| Formula | Case | Theory | Remark | Harmonic wavenumber of the band's lowest mode [cm-1] | Harmonic wavenumber of the band's highest mode [cm-1] |
|---|---|---|---|---|---|
| hydroxylated α-cristobalite SiO2(101) (single silanols, 4.9 OH/nm²) | band of the Si-O stretch of OH bonded to Si (mixed with the bend of OH bonded to Si; motion of the slab's own bonds; 4 modes per cell) at the reacting site before the step O-H* + Ru(EtCp)(dmpd) → O-Ru(EtCp)* + Hdmpd (dmpd = 2,4-dimethylpentadienyl), slab model with a cell area of 1.6 nm² | r2SCAN+rVV10 | such values missed their lab check in r2SCAN+rVV10 | 891 | 952 |